{"formula": "substitutional Mn on the Al sublattice at the (211) twin boundary in θ-CuAl₂", "case": "substituting on the most open Al site, one solute atom per 0.74 nm²", "xc": "r2SCAN", "remark": "not checked against measurements", "E_seg relative to a substitutional site in bulk CuAl₂ (negative if bound) [eV]": -0.13}